CoSi₂(111) (bare, Si-Co-Si termination), surface Si atom (bonded to 3 Co and Si, and to Si of the adsorbate; level with the adsorbate-free surface's top heavy atom) beside reacted SiI4 (split into I2Si (on Co and Si) and 2 × I (on Co and Si)), areal coverage of 0.91 per square nanometer / r²SCAN+rVV10 (remark: other products may be lower) / length of the shortest silicon–cobalt bond: 2.21 Å / maximum bond distance r_max(Si–Co): 2.35 Å / d(Si–Si): 2.57 Å / length of the Si–Si bond to the adsorbate: 2.36 Å